Simulation summary

revPBE predicts that La2ScTiO6 (Fm-3m, #225) has a near-Fermi-level density of states (DOS, window half-width ≈ 0.2 eV) of 0.469 states/eV per atom.